Calculated properties

- La2ZnPtO6 (R-3): SevenNet-0 (machine-learned potential) bulk elastic modulus 145 GPa
- CuSiP2 (I-42d): DFT-LDA E_f -0.15 eV/atom
- Zr3Ti3CoSe2 (P31m), neutral Se vacancy defect (v_Se), relative to the pure elements, supercell of 27 atoms: HSE (remark: doubtful: it includes the strain energy of another functional's geometry) formation energy 4.99 eV
- A15 Cr3Rh (Pm-3n), Ni substituting for Rh, 1 in 8: GGA-PBEsol energy of substitution -0.05 eV